Simulation summary

With r2SCAN, we obtain for MoNi2Au (space group P4/mmm) a ⟨V_Bader⟩(Mo) of 13.7 Å3, a ⟨V_Bader⟩(Ni) of 11.6 Å3 and a ⟨V_Bader⟩(Au) of 16.9 Å3.